crystal & space group & method & remark & result \\
\hline
monoclinic Ga4As4H4IBr3 & Pm, no. 6 & HSE06 & - & calculated SOC-corrected band gap 1.44 eV \\
rhombohedral ordered Li3HfZr2.5Ti0.5Ni4In3Pb & R3m, no. 160 & r2SCAN & - & phonon thermal conductivity κ_ph in the direction where it is highest, from the Boltzmann equation with r2SCAN at 300 K 6.33 W m-1 K-1 \\
monoclinic CoTb2GeO6 & P2_1/c, no. 14 & r2SCAN+rVV10 & 4f moments left out & net spin moment 0.00 μB/atom \\
CaTaB4 & P6/mmm & r2SCAN & - & cell volume per atom 10.4 Å^3/atom \\